Task: estimate the vdW-DF2 result for perfluoro-1,3-butadiene on the bare Al(111) surface (undissociated, 0.91 molecules/nm²) (remark: at best metastable, as a reacted form is lower in r2SCAN+rVV10).
Answer: shortest bond from adsorbate C to surface Al 2.08 Å

Q: What does rev-vdW-DF2 give for the reaction Ru(dmbd)(CO)3* → Ru(CO)3* + dmbd* on Ru(10-15) precovered with 5.9 O per nm² (1.69 nm² cell, dmbd: 2,3-dimethylbutadiene) (remark: this method missed its lab check on clean surfaces' barriers; the layer rearranges into a higher form than its reference, and a lower one may exist; the search may have missed a lower arrangement of the layer; a lower path, on which other bonds change too, may exist; the clean surface was searched harder than the layer; DFT didn't follow the whole path; it binds differently on the clean surface)?
A: The energy of the transition state less that on the clean surface, both relative to the gas is 2.21 eV.

Task: estimate the HSE06-D3(BJ)//r2SCAN+rVV10 with a CCSD(T) cluster correction result for the reaction (O)2AlCl* + H2O → (O)2Al(OH)* + HCl (co-reactant's ligand exchange; following O-H* + AlCl3 → O-AlCl2* + HCl and then O-H* + O-AlCl2* → (O)2AlCl* + HCl; the grafted Al is bonded to two O and one OH of the surface) on amorphous SiO2 surface with 4.1 OH groups per square nanometer (1.45 nm² supercell) (remark: r2SCAN+rVV10 missed its lab check on barriers; a lower path may exist; no saddle was found; one patch of a glass that a learned potential made).
Answer: activation barrier (from the adsorbed state) 1.79 eV and overall barrier (largest rise from any state to a later one, desorption included) 1.79 eV

Q: What does r2SCAN give for an O atom (bonded to 2 In and 1 Ga; 2.74 Å from the defect) at an O vacancy (charge +2; the missing O was bonded to 1 In and 2 Ga; nearest metals Ga at 1.8 Å, Ga at 2.3 Å, In at 2.5 Å, In at 3.1 Å and In at 3.4 Å) in amorphous In-Ga mixed oxide with a molar In-to-Ga ratio of 1:1 (remark: such values missed their lab check; a learned potential made the glass)?
A: The quadrupole coupling C_Q of ¹⁷O is 4.94 MHz and the field-gradient asymmetry η is 0.26.

Q: What does LAK ΔSCF on r2SCAN geometries give for an N atom (bonded to 5 Ti at 2.04 to 2.11 Å; 2.2 Å from the defect's centre; 4.2 Å into the electrode from the electrode's other outer plane) at a Ti vacancy (4.2 Å into the electrode from the electrode's outer plane) in a stack of m-phase HfO2(010) film between TiN(001) contacts with 3.7 added oxygen atoms per square nanometer (remark: atoms' shifts narrowly missed their lab check; one small model of the interface)?
A: The core-level N 1s binding-energy shift (relative to the same atom without the defect) is -0.61 eV.

Q: What does HSE06 give for Ru on the In site in InAl3As4 in P-43m (alloy with an ordered atomic arrangement) (remark: less sure for a partly filled d or f shell)?
A: The transition level above valence band (+1/0) is 0.80 eV, the transition level below conduction band (+1/0) is 1.35 eV, the transition level above valence band (0/-1) is 1.42 eV, the transition level below conduction band (0/-1) is 0.73 eV, the transition level above valence band (-1/-2) is 1.81 eV and the transition level below conduction band (-1/-2) is 0.34 eV.

Q: What does r2SCAN give for an O atom (neighbours Ga at 1.88 Å (which has 4 O), Ga at 1.91 Å (4 O), Zn at 1.91 Å (3 O); 2.35 Å from the defect) at an O vacancy (charge +2; the missing O was bonded to 1 Ga and 3 Zn; nearest metals Ga at 2.1 Å, Zn at 2.2 Å, Zn at 2.3 Å, Zn at 2.4 Å and Zn at 3.7 Å) in amorphous Ga-Zn mixed oxide with a molar Ga-to-Zn ratio of 1:1 (remark: not checked against measurements; a learned potential made the glass; without the cell's charged background, about 0.2 eV higher per unit of positive charge; with the core hole its sign may differ)?
A: The initial-state O 1s binding-energy shift (relative to its element's mean in the defect-free film) is 0.83 eV and the initial-state O 1s binding-energy shift (relative to the same atom without the defect) is 1.35 eV.

Q: What does r2SCAN + T-matrix give for Al at an interstitial site in ZnInGaO4 in R3m (ordered approximant, net defect charge +3 e) (remark: not checked against measurements; the defect's scattering is probably a little low; a charged defect's resonance can depend on the cell's size; the real, disordered material conducts heat much less well)?
A: The lowest resonant phonon-scattering frequency (sharp or broad, from the scattering phase shifts) is 1.6 THz.

Task: estimate the r2SCAN result for O_i near the a-Al2O3/a-InGaZnO4 interface (interface #2, 3.0 Å into a-InGaZnO4, bonds: In ×1, O ×1, Zn ×1 for charge 0 and Al ×1, In ×2, Zn ×1 for charge -2) (remark: one site in one model; includes a wider rearrangement of the stack; not converged with the cell's size; its depth differs with its charge; the same calculation in HSE06 missed its lab check).
Answer: effective correlation energy U (charge -1) -0.24 eV

Q: What does r2SCAN+rVV10 give for zinc blende GaN co-doped with 25% Zn and 25% Ge on the cation sites (zero external stress, random alloy modelled by one Ga24Zn12Ge12N48 SQS) (remark: not checked against measurements)?
A: The energy relative to the wurtzite phase is 1.2 meV per formula unit.

Task: estimate the ωB97M-V//ωB97X-D3(BJ) result for the gas-phase oxygen transfer RhH(PF3)3 + N2O → RhH(O)(PF3)3 + N2 (remark: this method missed its lab check on activation energies; a far lower saddle may exist).
Answer: transition-state enthalpy at 298 K (relative to the separated reactants, triplet path, step 2 of 2) 159.2 kJ/mol

Q: What does RPBE on rescaled PBEsol geometries give for the Si adatom on the (111) surface of Cu in Fm-3m (unreconstructed stepped (332) surface with 11.7 Å wide terraces separated by close-packed, {111}-microfaceted B steps, one Si every 7.6 Å along the step direction) (remark: the same calculation in r2SCAN+rVV10 missed its lab check)?
A: The binding energy to the step (from its best terrace site to its best step site, positive if it gathers at steps) is 0.75 eV, the change in the step energy per length (on moving the Si from the terrace to the step) is -96 meV/Å, the log10 of the ratio of its best step site's occupancy to its best terrace site's (dilute Boltzmann estimate at 25 °C) is 12.6, the log10 of the ratio of its best step site's occupancy to its best terrace site's (dilute Boltzmann estimate at 200 °C) is 8.0 and the log10 of the ratio of its best step site's occupancy to its best terrace site's (dilute Boltzmann estimate at 400 °C) is 5.6.